| formula | space group | case | theory | result |
|---|---|---|---|---|
| Co2GeNiSi | P-6m2, #187 | (11-20) slab, 7.6 Å slab | DFT (PBE) | average nearest-neighbour interatomic distance 2.317 Å; film thickness measured between the outermost atomic centers 6.230 Å; shortest interatomic distance d_min 2.178 Å |
| Ta2VC3 | P-3m1 | (10-10) surface, 8.1 Å film | DFT (PBE) | average nearest-neighbour interatomic distance 2.040 Å; film thickness measured between the outermost atomic centers 6.793 Å; shortest interatomic distance d_min 1.944 Å |
| NiW | - | (110) surface slab, roughly 9 Å in thickness, outermost W sites occupied by Pt | DFT (PBEsol) | average nearest-neighbour interatomic distance 2.547 Å; vertical distance between the top and bottom atoms 7.363 Å; substituent–host nearest-neighbor distance in the film 2.589 Å |
| IrPtSi2 | P2_1/m, #11 | (001) slab, 6.1 Å slab | DFT (PBE) | average nearest-neighbour interatomic distance 2.396 Å; film thickness measured between the outermost atomic centers 4.674 Å; shortest interatomic distance d_min 2.394 Å |